DFT results

lead zinc telluride (PbZnTe2) [#115] by PBEsol+U (remark: without LO-TO splitting) → highest zone-center phonon frequency 158 cm-1
osmium germanide (OsGe) [#198] by PET-OMAD-S+D3(BJ) (machine-learned potential) → lowest optical phonon at the zone centre (negative if imaginary) 87.35 cm⁻¹
dibarium nitride [#166], pressure: 2 GPa by GGA-PBE → change in volume -8.681 %
Ge1 Pb1 Sn1 Te4, atomically thin sheet, biaxially strained in plane by +0.8% by PET-OMat-S (machine-learned potential) → energy relative to the unstrained cell 0.597 meV/atom, mean in-plane stress, positive in tension 0.513 N/m
Nb1 S1 Se1 [#187] by DFT-LDA → calculated band gap 0.00 eV
scandium indium nitride (Sc4In3N7) [#12] by GGA-PBEsol (remark: doubtful: it includes the strain energy of another functional's geometry) → formation energy -1.09 eV/atom
Al1 B1 N2 [#38] by HSE06@PBE → calculated band gap 3.87 eV
C4 Pb1 Si3 [#25] by RPBE → calculated band gap 0.95 eV
ordered W0.25Mo0.75S2 [#25], +2.4% (010) biaxial strain by optB88-vdW → hole mass (harmonic mean over directions) 0.603 m_e
Ca1 Ge2 O6 Pb1 [#123], keeping the SrPbGe2O6 lattice by GGA-PBE (remark: doubtful) → density of states within about 0.2 eV of the Fermi level 0.011 states/eV per atom
AlB2-type magnesium diboride by PET-OMAD-S (machine-learned potential) (remark: without LO-TO splitting) → highest zone-center phonon frequency 748 cm-1
thallium bismuth iodide (TlBiI4) [#65] by GGA-PBE → hole mass (harmonic mean over directions) 0.419 m_e